First-principles data

## adsorbed Cr(CO)₆ on clean RuAl(110), molecular adsorption, coverage 1.00 nm⁻²
r²SCAN+rVV10 results
remark: at best metastable, as a reacted form is lower in r2SCAN+rVV10
shortest Cr_ads–Al_surf bond distance: 2.66 Å
shortest C_ads–Al_surf bond distance: 2.23 Å
shortest C_ads–Ru_surf bond distance: 2.12 Å
shortest O_ads–Ru_surf bond distance: 2.17 Å
largest change in Cr-C bond length on adsorption: 0.185 Å
largest change in C-O bond length on adsorption: 0.093 Å